First-principles data

harmonic transition-state theory on optB88-vdW//rev-vdW-DF2 gives the reaction cyclo[C(CHC)CHCHCHCH]* → CHCHCHC(CH)CHC* on Rh(111) precovered with 4.0 CO per nm² (1.01 nm² cell) (remark: the same calculation in rev-vdW-DF2 missed its lab check on clean surfaces' barriers) a log10 k_fwd (s⁻¹) at 200 °C of 0.2, a log10 k_fwd (s⁻¹) at 300 °C of 2.4, a log10 k_fwd (s⁻¹) at 400 °C of 4.0 and a log10 of the reverse rate constant in s⁻¹ at 300 °C of 8.7.